Calculated properties

InAl3P4 (#215), Pb_Al, ordered alloy / HSE06 hybrid DFT / distance from the Pb atom to its nearest neighbour, P (charge +1) 2.56 Å / displacement of the Pb atom from the lattice site (charge +1) 0.00 Å / distance from the Pb atom to its nearest neighbour, P (charge 0) 2.67 Å / displacement of the Pb atom from the lattice site (charge 0) 0.00 Å / distance from the Pb atom to its nearest neighbour, P (charge -1) 2.74 Å / displacement of the Pb atom from the lattice site (charge -1) 0.16 Å